Sc8Se in P-62m, (10-10) surface, ending in Sc2Se over Sc | r2SCAN | workfunction 3.30 eV
nickel monosilicide(110) in Pmmn, no. 59, top layer NiSi, then NiSi | r2SCAN | workfunction 4.77 eV; vs experiment: NiSi (Pnma): work function = 4.82 eV
KCr₄O₈(110) in I4/m, no. 87, top layer a half layer of K, then O | r2SCAN | workfunction 4.14 eV
YCu7O12 in Im-3, (211) surface, ending in O over 2 Cu (out of YCu3) and O | r2SCAN | workfunction 6.38 eV
Ba₃Zn₂As₄(010) in C2/m, no. 12, top layer Ba₃Zn₂As₄, then Ba₃Zn₂As₄ | r2SCAN+rVV10 | workfunction 3.11 eV
BiCu₂O₄(110) in I4₁/a, no. 88, top layer O, then Bi | r2SCAN | workfunction 5.39 eV
Co3FeS4 in P-43m, (100) surface, ending in half a plane of Co over 2 S | r2SCAN | workfunction 5.08 eV
La326(001) in I4/mmm, no. 139, top layer NiO₂, then La | r2SCAN | workfunction 5.87 eV
LaNiRuB₂(101) in I4̄m2, no. 119, top layer B, then Ni | r2SCAN | workfunction 4.43 eV
monoclinic niobium ditelluride(401̄) in C2/m, no. 12, top layer Te, then Te, Te, Nb and Nb | r2SCAN+rVV10 | workfunction 5.17 eV
Ag3AuF8 in C222, (001) surface, ending in half a plane of AgF2 over Ag | r2SCAN | workfunction 6.93 eV
EuPt₄In(111) in F4̄3m, no. 216, top layer 3 Pt, then In | r2SCAN | workfunction 4.77 eV
Sc₃Ni₄Ge₄(001) in Immm, no. 71, top layer Sc, then 2 Ni | r2SCAN | workfunction 3.26 eV
Y₂Ti₂Ge₂N(001) in I4/mmm, no. 139, top layer Y, then Ge | r2SCAN | workfunction 2.69 eV
ordered Hf₀.₇₅Zr₀.₂₅N(0001) in P6₃/mmc, no. 194, top layer a half layer of Hf, then N | r2SCAN | workfunction 4.20 eV
hexagonal zirconium ruthenium phosphide(112̄1), top layer RuP, then Zr | r2SCAN | workfunction 4.12 eV
Sc₃Pt₂Au(001) in P4/mmm, no. 123, top layer Sc, then Pt, Sc and Pt | r2SCAN | workfunction 3.77 eV
Cu₂ZnSnTeSe₃(110) in Cm, no. 8, top layer a half layer of Te, then Cu | r2SCAN+rVV10 | workfunction 5.36 eV
half-Heusler MgNiBi(100) in F4̄3m, no. 216, top layer Ni, then MgBi | r2SCAN | workfunction 4.03 eV
stannite Cu₂HgSnS₄(101), top layer Hg, then S | r2SCAN | workfunction 5.64 eV
palladium monotelluride(101̄0) in R3m, no. 160, top layer Pd, then 2 Te (out of 3 Te) and 2 Pd | r2SCAN | workfunction 4.95 eV
Au₂PdIn(001) in P4/mmm, no. 123, top layer 2 Au, then PdIn | r2SCAN | workfunction 4.94 eV
ScAgAu₃(201̄) in Cm, no. 8, top layer Au, then Au and Sc | r2SCAN | workfunction 4.69 eV
Er₆MnBi₂(0001) in P6̄2m, no. 189, top layer Er₃Bi₂, then Er₃Mn | r2SCAN+rVV10 | workfunction 3.33 eV
SmTl₃(100) in Pm3̄m, no. 221, top layer SmTl, then 2 Tl | r2SCAN | workfunction 3.30 eV
LiIrB(010) in Fddd, no. 70, top layer 2 Li, then B | r2SCAN | workfunction 3.28 eV
TiNiGa(101̄0) in P6̄2m, no. 189, top layer TiNiGa, then Ga | r2SCAN | workfunction 4.41 eV
HoAgPb(0001) in P6₃mc, no. 186, top layer a half layer of Ho, then Ag | r2SCAN | workfunction 2.63 eV
Pt₄AlSi₃(100) in Pm, no. 6, top layer a half layer of Si, then Si and 2 Pt | r2SCAN | workfunction 4.96 eV
Co₂GaGe₂(101̄0) in P3̄m1, no. 164, top layer CoGe, then CoGe | r2SCAN | workfunction 4.69 eV
Sc₅Ge₄(001) in Pnma, no. 62, top layer a half layer of Sc, then 2 Ge | r2SCAN | workfunction 3.99 eV
pentavanadium trisilicide(110) in I4/mcm, no. 140, top layer 2 Si, then 2 V | r2SCAN | workfunction 4.80 eV